Simulation summary

interstitial F atom just below the stepped (321) surface of molybdenum, the most weakly bound atom of an adsorbed layer of 5.4 F atoms/nm² (3 per cell), with the others left on the surface, most stable site 2.15 to 4.3 Å deep by BEEF-vdW on rescaled rev-vdW-DF2 geometries (remark: the same calculation in rev-vdW-DF2 missed its lab check on pure metals) => E − E(F on surface) 5.91 eV
interstitial fluorine just below the silicon-terminated (111) surface of CoSi₂, the most weakly bound atom of an adsorbed layer of 4.0 F atoms/nm² (2 per cell), with the others left on the surface, most stable site 2.58 to 5.16 Å deep by r2SCAN+rVV10 on rescaled rev-vdW-DF2 geometries (remark: the same calculation in rev-vdW-DF2 missed its lab check on pure metals; the thin clean slab is slightly more stable with its upper planes slid; a whole plane shifted sideways, so it may depend on the slab's size) => E − E(F on surface) 4.01 eV
subsurface interstitial F under the Al-terminated θ-CuAl2(001) surface, the most weakly bound atom of an adsorbed layer of 9.6 F atoms/nm² (7 per cell), with the others left on the surface, most stable site 2.15 to 5 Å deep by BEEF-vdW on rescaled rev-vdW-DF2 geometries (remark: the same calculation in rev-vdW-DF2 missed its lab check on pure metals; the layer reconstructs the surface, and other reconstructions may be lower) => E − E(F on surface) 1.23 eV
interstitial F in the W(110) subsurface, the most weakly bound atom of an adsorbed layer of 5.3 F atoms/nm² (3 per cell), with the others left on the surface, most stable site 2.15 to 4.3 Å deep by RPBE on rescaled rev-vdW-DF2 geometries (remark: the same calculation in rev-vdW-DF2 missed its lab check on pure metals) => E − E(F on surface) 6.47 eV